Computed values

Formula  Symmetry  System  Theory  Remark  Work function [eV]
Ba2Bi2O2Te3(010) slab  C2/m  6.5 Å film  r²SCAN+D3(BJ)  doubtful  4.07
TiF  -  sheet  LDA  -  4.57